BiSbTe3, sheet, +1% uniaxial strain along a shortest lattice vector | DFT-PBEsol | hole effective mass (harmonic mean over directions) 0.461 m_e | strain-induced change in total energy 0.487 meV per atom | uniaxial stress as force per unit width (positive for tension) 0.556 N/m